## pseudomorphic Ti film on Au(111)
r2SCAN+rVV10 results
biaxial misfit strain (positive if stretched) (against its own hcp (0001)): -1.0 %

## pseudomorphic Pt film on Os(0001)
r2SCAN+rVV10 results
biaxial misfit strain (positive if stretched) (against its own fcc (111)): -1.6 %

## pseudomorphic Co on bare TiC(100)
r2SCAN+rVV10 results
biaxial misfit strain (positive if stretched) (against bcc (100) at the same volume per atom): 10.6 %

## pseudomorphic zirconium on the bare (100) face of cubic-phase TaN
r2SCAN+rVV10 results
biaxial misfit strain (positive if stretched) (against fcc (100) at the same volume per atom): -3.2 %

## pseudomorphic Al film on Rh(111)
r2SCAN+rVV10 results
biaxial misfit strain (positive if stretched) (against its own fcc (111)): -5.0 %

## pseudomorphic Pd film on Au(111)
r2SCAN+rVV10 results
biaxial misfit strain (positive if stretched) (against its own fcc (111)): 5.4 %

## pseudomorphic Ag on monolayer WS2
r2SCAN+rVV10 results
biaxial misfit strain (positive if stretched) (against its own fcc (111)): 10.0 %

## pseudomorphic Pb on clean ZrN(100)
r2SCAN+rVV10 results
biaxial misfit strain (positive if stretched) (against its own fcc (100)): -7.6 %